Computed values

* gaseous In(NCO)3, name: tris(isocyanato)indium: binary-encounter-Bethe (BEB) theory on G0W0 levels//ωB97X-D3(BJ) (remark: not checked against measurements) electron-impact TICS at 100 eV 17.1 Å², electron-impact TICS at 200 eV 14.8 Å², electron-impact TICS at 500 eV 9.32 Å², electron-impact TICS at 1000 eV 5.83 Å²
* As vacancy near the Al₂O₃/GaAs(001) interface with As termination, d = 0.7 Å into GaAs, interface 1: upper As-term. GaAs(001)/Al₂O₃: HSE06 hybrid DFT (remark: one site in one model; shallow levels aren't counted; includes a wider rearrangement of the stack; the defect moves or rebonds away from this site) charge state with minimum formation energy at the GaAs VBM 0.00 e, q (E_F at GaAs CBM) -1 e
* beta-Ga2O3 in C2/m, S on O's site, charge +3, spin 1/2, on the O site with 3 Ga at a mean 1.91 Å, about C1 symmetry, nucleus: O with 3 Ga at 1.80 to 1.95 Å, 2.96 Å from the atom with the most spin: PBEsol on HSE06 geometries (remark: this charge is never the stable one) ¹⁷O isotropic hyperfine coupling constant -5.15 MHz, electron–nuclear dipolar coupling constant T for ¹⁷O (A∥ = A_iso + 2T) -7.65 MHz, ¹⁷O quadrupolar coupling constant C_Q 6.25 MHz, spin density integrated over the atom's Voronoi cell 0.047 electrons
* NbAs in I4₁md, No. 109, free-standing (001) nanofilm (thickness 2.95 nm), thickness: 20 atomic layers, termination: asymmetric (Nb on top), adsorbate: H (ordered, top side only), coverage: 8.3 atoms/nm²: r2SCAN meta-GGA (remark: magnetic here, unlike the bulk, perhaps spuriously; not relaxed again in its lowest spin state) optimized spacing between layers 1 and 2, counted from the top surface 0.922 Å, optimized spacing between layers 2 and 3, counted from the top surface 1.971 Å, optimized spacing between layers 3 and 4, counted from the top surface 0.979 Å
* hydroxylated monoclinic ZrO₂(1̄11) surface (4.5 bridging OH/nm²), surface Zr atom (bonded to H and 6 O; 1.3 Å below the adsorbate-free surface's top heavy atom) beside the adsorbed product of the step O-Zr(C5H5)(NMe2)2* → O-ZrH(C5H5)(NMe2)* + MeN=CH2 (earlier: ZrCp(NMe2)3 binds at O-H and loses NMe2 as HNMe2), θ = 0.75 nm⁻²: r2SCAN on r2SCAN+rVV10 geometries (remark: the product may have lower forms) ground-state Bader charge of Zr 2.61 e, net Bader charge of the core-ionized zirconium atom, core-hole charge included 2.63 e
* non-crystalline In–Ga–Zn oxide with [In]:[Ga]:[Zn] = 1:1:4, In atom (bonded to 5 O; 2.85 Å from the defect) at interstitial H (charge -1; as a hydroxyl; nearest metals Zn at 2.3 Å, Zn at 2.7 Å, Zn at 2.7 Å, Ga at 2.8 Å and In at 2.8 Å): LAK on r2SCAN geometries (remark: such values missed their lab check, which had only other elements; a learned potential made the glass; metals trap two of the electrons, and in HSE06 such forms are almost never as stable as charge +1; includes a lasting rearrangement of the glass) QCC C_Q for In-115 -205 MHz
* the second intermediate in the aqueous oxidation of the Cd-Te bond of Cd(OH)(H2O)2-TeH (a cluster model of CdTe) by Br2, 3 further explicit waters, etchant at 1 mol/L, multistep oxidation; at this point: with the bond whole and no new group other than water on the metal after the oxidant has split: ωB97M-V/SMD//B3LYP-D4 Cd-Te WBO (bond to leaving group) 0.16, q_IAO(central Cd) 1.52 e, IAO atomic charge on the departing Te atom 0.38 e
* α-cristobalite SiO₂(101) at a single-silanol coverage of 4.9 groups/nm², etch step (*O)3Si(CF3) + HCl(g) → (*O)3SiCl + CHF3(g) (HCl replacing CF3), supercell cross-section 1.63 nm²: RPBE//r2SCAN+rVV10 (remark: not checked against measurements) adsorption energy of the pre-reaction complex (negative if exothermic) -0.07 eV
* oxidation of SiF₃–Ge(SiH₃)₃ (SiGe model cluster) at the Si–Ge bond by CH3COOOH(aq), reactants plus 3 explicit H2O, etchant conc. 1 M, multistep oxidative route: r2SCAN-D4/SMD//B3LYP-D4 (remark: this method missed its lab check) Gibbs free energy change from the separated reactants to the product complex at 25 °C -424.4 kJ mol⁻¹
* Si–Si bond breaking by F⁻ attack on SiH(SiH₃)₂-SiH₃ in water (cluster model for Si), 2 additional explicit water molecules, 1 M etchant, associative mechanism: ωB97M-V/SMD//B3LYP-D4 (remark: this method missed its lab check) E_el(reactant complex) − E_el(separated reactants) -30.1 kJ mol⁻¹, electronic energy ΔE of the first TS (formation of the silicon-fluorine bond) with the isolated reactants as zero -6.4 kJ mol⁻¹, first-intermediate (adduct) electronic energy relative to the free reactants -14.3 kJ mol⁻¹, ΔE_el(TS2, Si–Si cleavage) vs. separated reactants 44.1 kJ mol⁻¹, electronic energy of the second intermediate (bond cleaved, new group on the central atom) relative to the separated reactants 36.2 kJ mol⁻¹, electronic energy of the third transition state relative to the separated reactants, Si-O forms and H transfer 51.4 kJ mol⁻¹
* diamond cubic Si in Fd-3m, interstitial C, net spin 0 μB at charge 0 and 1 μB at charge -1: HSE06 hybrid DFT (remark: such energies were too low in their lab check) vertical photoluminescence energy for electron capture at charge 0 0.06 eV, E_abs for electron photoemission to the conduction band from q = -1 (vertical) 0.29 eV, vertical emission energy for radiative hole capture at charge state -1 0.85 eV, vertical photoionization energy for hole emission from charge state 0 1.08 eV
* O vacancy near the interface between monoclinic ZrO₂(001) and amorphous SiO₂, ZrO₂ on top, mixed Si/Zr coordination (1 Si, 1 Zr), 0.6 Å inside a-SiO₂ from interface 2: HSE06 hybrid DFT (remark: one site in one model; this method missed its lab check) CTL (0/-1) relative to the m-ZrO₂ VBM 4.94 eV, energy of the monoclinic ZrO₂ CBM above the (0/-1) defect transition level 0.26 eV, (0/-1) charge transition level above the VBM of amorphous SiO₂ 5.57 eV, E_C − E_t (0/-1, a-SiO₂) 1.90 eV